We ran a collision-limit estimate on ωB97M(2)//PBE0-D3(BJ) on the gas-phase reaction Zr(allyl)Cl3 → ZrCl3 + allyl (remark: not checked against measurements) and found that its log10 of an upper bound on the high-pressure rate constant in s⁻¹ (200 °C) is -10.9, its log10 of an upper bound on the high-pressure rate constant in s⁻¹ (300 °C) is -5.8 and its log10 of an upper bound on the high-pressure rate constant in s⁻¹ (400 °C) is -2.2.
When the gas-phase reaction Hf(NMe2)3(iPr-amd) → Hf(NMe2)3 + iPr-amd (iPr-amd: N,N'-diisopropylacetamidinato) is calculated with a collision-limit estimate on r²SCAN-D4//PBE0-D3(BJ) (remark: not checked against measurements), the log10 of an upper bound on the high-pressure rate constant in s⁻¹ (200 °C) is -27.8, the log10 of an upper bound on the high-pressure rate constant in s⁻¹ (300 °C) is -19.3 and the log10 of an upper bound on the high-pressure rate constant in s⁻¹ (400 °C) is -13.2.
We ran a collision-limit estimate on ωB97M-V//PBE0-D3(BJ) on the gas-phase reaction ZnCl2(PH3) → ZnCl2 + PH3 (remark: not checked against measurements) and found that its log10 of an upper bound on the high-pressure rate constant in s⁻¹ (200 °C) is 11.4, its log10 of an upper bound on the high-pressure rate constant in s⁻¹ (300 °C) is 12.1 and its log10 of an upper bound on the high-pressure rate constant in s⁻¹ (400 °C) is 12.6.
We ran a collision-limit estimate on ωB97M(2)//PBE0-D3(BJ) on the gas-phase reaction TaCl4(NMe2) → TaCl4 + NMe2 (remark: not checked against measurements) and found that its log10 of an upper bound on the high-pressure rate constant in s⁻¹ (200 °C) is -15.9, its log10 of an upper bound on the high-pressure rate constant in s⁻¹ (300 °C) is -9.8 and its log10 of an upper bound on the high-pressure rate constant in s⁻¹ (400 °C) is -5.6.
We ran a collision-limit estimate on CCSD(T)//PBE0-D3(BJ) on the gas-phase reaction SeCl(OH) → SeCl + OH (remark: not checked against measurements) and found that its log10 of an upper bound on the high-pressure rate constant in s⁻¹ (200 °C) is -12.6, its log10 of an upper bound on the high-pressure rate constant in s⁻¹ (300 °C) is -7.5 and its log10 of an upper bound on the high-pressure rate constant in s⁻¹ (400 °C) is -3.9.
We ran a collision-limit estimate on r²SCAN-D4//PBE0-D3(BJ) on the gas-phase reaction RhCp(CO)2 → Rh(CO)2 + Cp (remark: not checked against measurements) and found that its log10 of an upper bound on the high-pressure rate constant in s⁻¹ (200 °C) is -19.7, its log10 of an upper bound on the high-pressure rate constant in s⁻¹ (300 °C) is -12.7 and its log10 of an upper bound on the high-pressure rate constant in s⁻¹ (400 °C) is -7.8.
We ran a collision-limit estimate on r²SCAN-D4//PBE0-D3(BJ) on the gas-phase reaction GeMe3(NHtBu) → GeMe3 + NHtBu (remark: not checked against measurements) and found that its log10 of an upper bound on the high-pressure rate constant in s⁻¹ (200 °C) is -14.9, its log10 of an upper bound on the high-pressure rate constant in s⁻¹ (300 °C) is -8.8 and its log10 of an upper bound on the high-pressure rate constant in s⁻¹ (400 °C) is -4.6.
When the gas-phase reaction RhCl(PF3)2 → RhCl(PF3) + PF3 is calculated with a collision-limit estimate on CCSD(T)//PBE0-D3(BJ) (remark: not checked against measurements; spin-orbit coupling is treated only roughly; a ground state's spin is unsure), the log10 of an upper bound on the high-pressure rate constant in s⁻¹ (200 °C) is -4.5, the log10 of an upper bound on the high-pressure rate constant in s⁻¹ (300 °C) is -0.4 and the log10 of an upper bound on the high-pressure rate constant in s⁻¹ (400 °C) is 2.5.
We ran a collision-limit estimate on CCSD(T)//PBE0-D3(BJ) on the gas-phase reaction GaH3(NH3) → GaH3 + NH3 (remark: not checked against measurements) and found that its log10 of an upper bound on the high-pressure rate constant in s⁻¹ (200 °C) is 7.3, its log10 of an upper bound on the high-pressure rate constant in s⁻¹ (300 °C) is 8.9 and its log10 of an upper bound on the high-pressure rate constant in s⁻¹ (400 °C) is 10.0.
We ran a collision-limit estimate on ωB97M(2)//PBE0-D3(BJ) on the gas-phase reaction SnH3(SH) → SnH3 + SH (remark: not checked against measurements) and found that its log10 of an upper bound on the high-pressure rate constant in s⁻¹ (200 °C) is -17.1, its log10 of an upper bound on the high-pressure rate constant in s⁻¹ (300 °C) is -11.2 and its log10 of an upper bound on the high-pressure rate constant in s⁻¹ (400 °C) is -7.1.
We ran a collision-limit estimate on ωB97M(2)//PBE0-D3(BJ) on the gas-phase reaction Ir(allyl)(cod) → Ir(cod) + allyl (cod: 1,5-cyclooctadiene) (remark: not checked against measurements) and found that its log10 of an upper bound on the high-pressure rate constant in s⁻¹ (200 °C) is -24.9, its log10 of an upper bound on the high-pressure rate constant in s⁻¹ (300 °C) is -17.0 and its log10 of an upper bound on the high-pressure rate constant in s⁻¹ (400 °C) is -11.5.
We ran a collision-limit estimate on PBE0-D3(BJ) on the gas-phase reaction GeH2(AsH3) → GeH2 + AsH3 (remark: not checked against measurements) and found that its log10 of an upper bound on the high-pressure rate constant in s⁻¹ (200 °C) is 7.5, its log10 of an upper bound on the high-pressure rate constant in s⁻¹ (300 °C) is 9.0 and its log10 of an upper bound on the high-pressure rate constant in s⁻¹ (400 °C) is 10.1.
We ran a collision-limit estimate on CCSD(T)//PBE0-D3(BJ) on the gas-phase reaction SiH2F2 → SiHF2 + H (remark: not checked against measurements) and found that its log10 of an upper bound on the high-pressure rate constant in s⁻¹ (200 °C) is -27.6, its log10 of an upper bound on the high-pressure rate constant in s⁻¹ (300 °C) is -19.8 and its log10 of an upper bound on the high-pressure rate constant in s⁻¹ (400 °C) is -14.3.
We ran a collision-limit estimate on CCSD(T)//PBE0-D3(BJ) on the gas-phase reaction Si(NMe2)3(acac) → Si(NMe2)3 + acac (acac: acetylacetonato) (remark: not checked against measurements) and found that its log10 of an upper bound on the high-pressure rate constant in s⁻¹ (200 °C) is -26.0, its log10 of an upper bound on the high-pressure rate constant in s⁻¹ (300 °C) is -17.7 and its log10 of an upper bound on the high-pressure rate constant in s⁻¹ (400 °C) is -12.0.
We ran a collision-limit estimate on ωB97M-V//PBE0-D3(BJ) on the gas-phase reaction Hf(NHMe)4 → Hf(NHMe)3 + NHMe (remark: not checked against measurements) and found that its log10 of an upper bound on the high-pressure rate constant in s⁻¹ (200 °C) is -26.2, its log10 of an upper bound on the high-pressure rate constant in s⁻¹ (300 °C) is -18.3 and its log10 of an upper bound on the high-pressure rate constant in s⁻¹ (400 °C) is -12.8.
When the gas-phase reaction TiI(OMe)3 → Ti(OMe)3 + I is calculated with a collision-limit estimate on ωB97M-V//PBE0-D3(BJ) (remark: not checked against measurements; unsure, as CCSD(T) disagrees), the log10 of an upper bound on the high-pressure rate constant in s⁻¹ (200 °C) is -9.0, the log10 of an upper bound on the high-pressure rate constant in s⁻¹ (300 °C) is -4.2 and the log10 of an upper bound on the high-pressure rate constant in s⁻¹ (400 °C) is -0.8.